{"formula": "regular Ga-O bond near the interface of amorphous SiO2 on β-Ga2O3(-201)", "case": "0.0 Å into the β-Ga2O3 from interface 1, total charge 0, reaction: Ga-O + NH3 → Ga-NH2 + H-O", "xc": "HSE06", "remark": "one path at one site in one model; an end point may not be fully relaxed; not checked against measurements", "energy of the final state relative to the neutral site alone and NH3 in the gas [eV]": 0.89}
{"formula": "O vacancy near the interface of SiO2 on the polar faces of 4H-SiC", "case": "3.1 Å into the amorphous SiO2 from interface 1, the Si face, (0001), of 4H-SiC against SiO2, total charge 0, reaction: Si-Si + NH3 → Si-NH2 + H-Si", "xc": "HSE06", "remark": "one path at one site in one model; the bonds that change differ from those named; an end point may not be fully relaxed; the products have a lower arrangement; not checked against measurements", "energy of the final state relative to the neutral site alone and NH3 in the gas [eV]": 0.09}
{"formula": "oxygen vacancy near the GeO2/Ge(001) interface", "case": "0.6 Å into the amorphous GeO2 from interface 1, total charge 0, reaction: among the atoms of Ge-Ge + NH3, a step that breaks N-H and forms Ge-H", "xc": "HSE06", "remark": "one path at one site in one model; an end point may not be fully relaxed; not checked against measurements", "energy of the final state relative to the neutral site alone and NH3 in the gas [eV]": -0.29}